Computed values

Compound, Symmetry, System, Theory, Remark, ΔEB(Hf 4f) relative to the perfect crystal [eV]
monoclinic HfO2, P21/c, "vacancy of O next to interstitial H, charge -1, on the O site with 4 Hf at 2.14 to 2.25 Å, atom: Hf with 1 H at 1.97 Å and 6 O at 2.07 to 2.28 Å, 2.0 Å from the defect", HSE06 ΔSCF on r2SCAN geometries, "such values missed their lab check, which had only other elements; the frozen core may make Hf's shifts 10 to 20% too large", -1.28